Task: estimate the r2SCAN result for neutral Ge on the Si site (next to 3 Ge and 1 Sn) in SnGe7Si2 [Cm] (40-atom host supercell).
Answer: mean outward shift of the defect site's first shell of neighbours 0.034 Å and largest shift of a host atom 0.043 Å

Q: What does r2SCAN+D3(BJ) give for a neutral vacancy on the S sublattice in NbWS2Se2 [P-6m2] (24-atom host supercell)?
A: The mean outward shift of the defect site's first shell of neighbours is 0.158 Å and the largest shift of a host atom is 0.397 Å.

Q: What does PBE give for neutral Ca on the Mg site in CaMgH4 (calcium magnesium hydride) [P2_1/m] (24-atom host supercell)?
A: The mean outward shift of the defect site's first shell of neighbours is 0.179 Å and the largest shift of a host atom is 0.482 Å.

Task: estimate the PBE result for a neutral vacancy on the Zn sublattice in Cu3Zn intermetallic [P-6m2] (36-atom host supercell).
Answer: mean outward shift of the defect site's first shell of neighbours -0.043 Å and largest shift of a host atom 0.078 Å

Q: What does PBE give for a neutral vacancy on the Ga sublattice (site 2 of 3) in In2Ga3AlSb6 (indium gallium aluminum antimonide) [P3m1] (36-atom host supercell)?
A: The mean outward shift of the defect site's first shell of neighbours is -0.334 Å and the largest shift of a host atom is 0.719 Å.

Q: What does PBEsol give for neutral Ge on the Si site (next to 4 C) in Ge2SiC [P3m1] (32-atom host supercell)?
A: The mean outward shift of the defect site's first shell of neighbours is 0.091 Å and the largest shift of a host atom is 0.103 Å.

Task: estimate the PBEsol result for a neutral vacancy on the S sublattice in HgZnSSe [P3m1] (36-atom host supercell).
Answer: mean outward shift of the defect site's first shell of neighbours -0.054 Å and largest shift of a host atom 1.743 Å

Q: What does r2SCAN give for a neutral N vacancy in InN [F-43m] (32-atom cell)?
A: The mean outward shift of the defect site's first shell of neighbours is -0.039 Å and the largest shift of a host atom is 0.039 Å.

Q: What does PBE+D3(BJ) give for a neutral vacancy on the Te sublattice (next to 2 Pt and 1 Sn) in SnPtTe4 (tin platinum telluride) [P2/m] (24-atom host supercell)?
A: The mean outward shift of the defect site's first shell of neighbours is -0.117 Å and the largest shift of a host atom is 0.567 Å.

Q: What does LDA give for a neutral vacancy on the Al sublattice in GaAlN2 (gallium aluminum nitride) [P3m1] (36-atom host supercell)?
A: The mean outward shift of the defect site's first shell of neighbours is 0.222 Å and the largest shift of a host atom is 0.225 Å.

Task: estimate the PBE+D3(BJ) result for a neutral vacancy on the Se sublattice in silicon diselenide [Ibam] (48-atom host supercell).
Answer: mean outward shift of the defect site's first shell of neighbours -0.047 Å and largest shift of a host atom 0.359 Å

Task: estimate the PBE result for a neutral vacancy on the Mg sublattice in Mg3ZnO4 (magnesium zinc oxide) [Pm-3m] (32-atom host supercell).
Answer: mean outward shift of the defect site's first shell of neighbours 0.120 Å and largest shift of a host atom 0.131 Å

Q: What does r2SCAN give for neutral Re on the Si site (6-fold site) in TiReSi (titanium rhenium silicide) [P-62m] (27-atom host supercell)?
A: The mean outward shift of the defect site's first shell of neighbours is 0.079 Å and the largest shift of a host atom is 0.099 Å.

Task: estimate the PBE+D3(BJ) result for a neutral vacancy on the Mo sublattice (site 3 of 3) in WMo3S8 (tungsten molybdenum sulfide) [Pmm2] (24-atom host supercell).
Answer: mean outward shift of the defect site's first shell of neighbours -0.016 Å and largest shift of a host atom 0.030 Å

Task: estimate the r2SCAN result for a neutral O vacancy (next to 2 Ti) in HfTiO4 [Pmc21] (24-atom cell).
Answer: mean outward shift of the defect site's first shell of neighbours -0.047 Å and largest shift of a host atom 0.191 Å

Task: estimate the PBE+D3(BJ) result for neutral Se on the Te site (next to 3 In) in In3GaTe2Se2 [P3m1] (32-atom host supercell).
Answer: mean outward shift of the defect site's first shell of neighbours -0.061 Å and largest shift of a host atom 0.062 Å

Q: What does PBEsol give for a neutral S vacancy (site 3 of 3) in Cd4S3Se [P3m1] (32-atom cell)?
A: The mean outward shift of the defect site's first shell of neighbours is -0.218 Å and the largest shift of a host atom is 0.738 Å.

Q: What does r2SCAN+D3(BJ) give for a neutral vacancy on the S sublattice in ZrSSe [P3m1] (27-atom host supercell)?
A: The mean outward shift of the defect site's first shell of neighbours is 0.347 Å and the largest shift of a host atom is 0.348 Å.

Q: What does LDA give for a neutral vacancy on the Al sublattice in In2AlSb3 (indium aluminum antimonide) [P3m1] (24-atom host supercell)?
A: The mean outward shift of the defect site's first shell of neighbours is -0.341 Å and the largest shift of a host atom is 0.812 Å.

Q: What does PBEsol give for a neutral vacancy on the B sublattice (site 1 of 2) in CrFeB4 (chromium iron boride) [P-6m2] (24-atom host supercell)?
A: The mean outward shift of the defect site's first shell of neighbours is 0.015 Å and the largest shift of a host atom is 0.041 Å.

Task: estimate the PBEsol result for a neutral vacancy on the Sb sublattice (site 2 of 2) in In3AsSb2 [P3m1] (24-atom host supercell).
Answer: mean outward shift of the defect site's first shell of neighbours -0.246 Å and largest shift of a host atom 0.453 Å

Task: estimate the PBE result for a neutral vacancy on the C sublattice (next to 6 Ta) in Ta2TiC3 (tantalum titanium carbide) [P-3m1] (24-atom host supercell).
Answer: mean outward shift of the defect site's first shell of neighbours 0.030 Å and largest shift of a host atom 0.040 Å

Q: What does PBE give for a neutral O vacancy (site 2 of 4) in Si3GeO8 [C2] (24-atom cell)?
A: The mean outward shift of the defect site's first shell of neighbours is -0.316 Å.

Task: estimate the PBE result for a neutral Se vacancy (3-fold site) in Nb2Se3 [P-1] (30-atom cell).
Answer: mean outward shift of the defect site's first shell of neighbours 0.028 Å and largest shift of a host atom 0.084 Å

Q: What does rev-vdW-DF2 give for a neutral Pb vacancy in 2H-PbI2 [P-3m1] (under -3% of biaxial strain in the (0001) plane, 27-atom cell)?
A: The mean outward shift of the defect site's first shell of neighbours is -0.067 Å and the largest shift of a host atom is 0.127 Å.

Task: estimate the r2SCAN result for neutral As on the P site in SrPd2AsP [I4mm] (25-atom host supercell).
Answer: mean outward shift of the defect site's first shell of neighbours 0.167 Å and largest shift of a host atom 0.199 Å

Task: estimate the LDA result for a neutral vacancy on the Ir sublattice in RuIrCo intermetallic [P3m1] (27-atom host supercell).
Answer: mean outward shift of the defect site's first shell of neighbours -0.022 Å and largest shift of a host atom 0.063 Å

Q: What does PBEsol give for a neutral Pt vacancy in RuPtO4 [Cmmm] (24-atom cell)?
A: The mean outward shift of the defect site's first shell of neighbours is 0.093 Å and the largest shift of a host atom is 0.113 Å.

Task: estimate the PBE result for a neutral O vacancy (site 2 of 3) in Li5SbO5 [C2/m] (33-atom cell).
Answer: mean outward shift of the defect site's first shell of neighbours 0.032 Å and largest shift of a host atom 0.181 Å

Q: What does PBE give for neutral S on the Se site in CdMgSSe [R3m] (28-atom host supercell)?
A: The mean outward shift of the defect site's first shell of neighbours is -0.093 Å and the largest shift of a host atom is 0.098 Å.

Task: estimate the PBE result for neutral Si on the Cu site in ZrCuSiAs [P4/nmm] (32-atom host supercell).
Answer: mean outward shift of the defect site's first shell of neighbours 0.020 Å and largest shift of a host atom 0.139 Å

Task: estimate the PBE result for neutral Ga on the Zn site in defect chalcopyrite zinc gallium telluride (35-atom host supercell).
Answer: mean outward shift of the defect site's first shell of neighbours 0.030 Å and largest shift of a host atom 0.043 Å